Simulation summary

| compound | space group | case | functional | remark | result |
|---|---|---|---|---|---|
| H adsorbed on clean Pd(111), coverage 3.8 nm⁻² | - | lateral cell area of 0.79 nm² | RPBE//r2SCAN+rVV10 | its electronic state is in doubt; r2SCAN+rVV10 missed its lab check on level shifts; r2SCAN+rVV10's magnetism here may be an artefact | WF 5.11 eV; work function change relative to the unmodified surface 0.08 eV |
| cubic Ta | Im-3m | free-standing 0.65 nm diameter [100] nanowire, 6 atoms per period | DFT (r2SCAN) | this method missed its lab check on elements' work functions | work function Φ 3.71 eV |
| adlayer of vtms on Cu(111) | - | 0.9 nm² cell, vtms: vinyltrimethylsilane, SiC5H12 | rev-vdW-DF2 | - | Φ(θ = 1.1 nm⁻²) 4.13 eV; average QTAIM (Bader) charge per adsorbate at 1.1 nm⁻² -0.09 e; Φ(θ = 2.2 nm⁻²) 3.76 eV; average QTAIM (Bader) charge per adsorbate at 2.2 nm⁻² -0.12 e |
| H adsorbed on clean Ru(0001), coverage 7.9 nm⁻² | - | lateral cell area of 0.76 nm² | rev-vdW-DF2//r2SCAN+rVV10 | r2SCAN+rVV10 missed its lab check on level shifts | WF 5.26 eV; work function change relative to the unmodified surface 0.03 eV |
| coherently strained Co on Ni(111) | - | 3 ML film | r2SCAN+rVV10 | - | WF 5.27 eV; shortest bond from the contact layer to a substrate Ni atom 2.46 Å; q_Bader per atom (first layer) 0.06 e; magnitude of the Hirshfeld spin moment per top-layer atom 1.83 Bohr magnetons; surface-layer d-band centre with respect to the Fermi level -1.83 eV |
| cubic Ir | Fm-3m | free-standing 0.95 nm thick (110) film, 7 ML thick | RPBE on rescaled r2SCAN geometries | this method missed its lab check on elements' work functions | work function Φ 4.88 eV |
| cubic PtAl | P213 | free-standing 0.95 nm diameter [110] nanowire, 34-atom Al17Pt17 repeat unit | DFT (r2SCAN) | this method missed its lab check on elements' work functions; partly reconstructed from the ideal cut | work function Φ 4.46 eV |
| adsorbed CH3 on the N/Ti-terminated (100) surface of TiN | - | simulation cell of 1.07 nm² in the surface plane | rev-vdW-DF2 | - | Φ(θ = 0.9 nm⁻²) 3.66 eV; average QTAIM (Bader) charge per adsorbate at 0.9 nm⁻² -0.53 e; Φ(θ = 2.8 nm⁻²) 4.38 eV; average QTAIM (Bader) charge per adsorbate at 2.8 nm⁻² -0.49 e; Φ(θ = 5.6 nm⁻²) 5.01 eV; average QTAIM (Bader) charge per adsorbate at 5.6 nm⁻² -0.45 e |